LaAg3Ga3 in P21/m; DFT-r2SCAN; ħω_p 4.02 eV; v_F,rms 5.79 ×10⁵ m/s; resistivity–mean free path product (ρλ) 18.8 ×10⁻¹⁶ Ω m²; minimum plasma energy ħω_p 2.93 eV; maximum plasma frequency 4.84 eV; best-axis ρλ 13.3 ×10⁻¹⁶ Ω m²
intermetallic PtAg3 in #166; DFT-r2SCAN; ρλ figure of merit along the worst transport axis 15.5 ×10⁻¹⁶ Ω m²